Computed values

formula & symmetry & case & theory & remark & result \\
\hline
CdBi$_2$O$_6$ (cadmium bismuth oxide) & C2/m, No. 12 & - & GGA-PBEsol & doubtful: the average over energy may be far from the value at the Fermi level itself, and can even change the other way & DOS within ~0.2 eV of E$_F$ 0.367 states/eV per atom \\
intermetallic Pd$_5$SnPb & P4/mmm, No. 123 & +1% uniaxial strain along [001] & GGA-PBEsol & - & DOS within ~0.2 eV of E$_F$ 0.248 states/eV per atom; strain energy per atom 0.481 meV/atom; axial stress under uniaxial loading (tensile positive) 0.956 GPa \\
Sr$_2$Pd$_4$As$_3$Pb & P$\bar{4}$m2, No. 115 & -2.25% biaxial strain in the (110) plane, other dimensions held & rSCAN & - & DOS within ~0.2 eV of E$_F$ 0.513 states/eV per atom \\
intermetallic TiMoRu$_2$ & P4/mmm, No. 123 & +1.6% biaxial strain in the (100) plane, other dimensions held & DFT-LDA & doubtful: the average over energy may be far from the value at the Fermi level itself, and can even change the other way & DOS within ~0.2 eV of E$_F$ 0.807 states/eV per atom \\
LaYAg3Zn & Cm & +2% biaxial strain in the (100) plane, other dimensions held & GGA-PBEsol & - & DOS within ~0.2 eV of E$_F$ 0.727 states/eV per atom; strain energy per atom 7.499 meV/atom; ⟨σ$_∥$⟩ (tension positive) 2.888 GPa \\
Pb$_5$C$_3$Ge$_2$ & P3m1, No. 156 & - & r2SCAN meta-GGA & - & DOS within ~0.2 eV of E$_F$ 0.272 states/eV per atom \\
HfAu5Zn4 & P4/mmm & -1% biaxial strain in the (001) plane & GGA-PBEsol & - & DOS within ~0.2 eV of E$_F$ 0.368 states/eV per atom; ⟨σ$_∥$⟩ (tension positive) -1.106 GPa \\
Sc$_4$SnC$_2$Se & P$\bar{6}$m2, No. 187 & - & optB86b-vdW & - & DOS within ~0.2 eV of E$_F$ 0.250 states/eV per atom \\
Sc$_3$Hf$_2$N$_4$ (scandium hafnium nitride) & R$\bar{3}$m, No. 166 & +0.5% uniaxial strain along [0001] & r2SCAN meta-GGA & - & DOS within ~0.2 eV of E$_F$ 0.315 states/eV per atom; strain energy per atom 0.322 meV/atom; axial stress under uniaxial loading (tensile positive) 1.494 GPa \\
intermetallic Sc$_2$NiAl$_3$ & R$\bar{3}$m, No. 166 & - & r2SCAN meta-GGA & - & DOS within ~0.2 eV of E$_F$ 0.701 states/eV per atom; Hill shear modulus 75.71 GPa; polycrystalline Young's modulus (Hill) 184.0 GPa; C$_{11}$ 209.3 GPa; C$_{12}$ 58.21 GPa; C$_{13}$ 53.53 GPa \\
Ce$_2$CuRuSi$_2$ (cerium copper ruthenium silicide) & P$\bar{4}$m2, No. 115 & +0.75% biaxial strain in the (001) plane & GGA-PBEsol & doubtful & DOS within ~0.2 eV of E$_F$ 2.359 states/eV per atom \\
Cd2Sn2SSeTe2 & R3m & - & GGA-PBEsol & - & DOS within ~0.2 eV of E$_F$ 0.115 states/eV per atom \\
NiZnAs (nickel zinc arsenide) & P4/nmm, No. 129 & - & MS1 & - & DOS within ~0.2 eV of E$_F$ 0.410 states/eV per atom \\
Pd5Ag2S & I4mm & - & optB86b-vdW & - & DOS within ~0.2 eV of E$_F$ 0.425 states/eV per atom \\
intermetallic Hf$_2$Zr$_2$Al$_3$ & P6/mmm, No. 191 & +2% biaxial strain in the (0001) plane & r2SCAN meta-GGA & - & DOS within ~0.2 eV of E$_F$ 0.431 states/eV per atom; strain energy per atom 11.75 meV/atom; ⟨σ$_∥$⟩ (tension positive) 4.768 GPa \\
intermetallic Ti$_5$Ir$_3$ & Im$\bar{3}$m, No. 229 & - & HSE12s & - & DOS within ~0.2 eV of E$_F$ 0.696 states/eV per atom; Hill shear modulus 74.47 GPa; polycrystalline Young's modulus (Hill) 201.2 GPa; C$_{11}$ 306.3 GPa; C$_{12}$ 184.1 GPa; C$_{44}$ 85.00 GPa \\